Crystal & Case & Theory & Remark & Result \\
\hline
clean m-HfO$_2$(-111) & surface Hf atom (bonded to 5 O, and to I of the adsorbate; 0.8 Å below the adsorbate-free surface's top heavy atom) beside reacted TiI4 (split into I3Ti (on Hf and O) and I (on Hf)), coverage 0.76 per nm² & r²SCAN+rVV10 & other products may be lower & shortest Hf-O bond distance 1.92 Å; longest Hf–O bond length 2.29 Å; Hf–I(ads) bond length 3.27 Å \\
adsorbate-free Mo(110) & Hf atom (bonded to 4 O, and to Mo of the surface) of intact adsorbed Hf(OtBu)4, coverage 0.65 per nm² & r²SCAN+rVV10 & - & shortest Hf-O bond distance 1.94 Å; longest Hf–O bond length 2.17 Å; Hf–Mo bond length to the surface 2.78 Å; Δz above the uppermost heavy atom of the adsorbate-free surface 2.4 Å \\